BEEF-vdW gives RuCo4In2Ga (I4mm) (remark: doubtful: it includes the strain energy of another functional's geometry) a ΔE_mix vs. P4/mmm RuCo4Ga3 and P4/mmm RuCo4In3 of 37.27 meV/atom.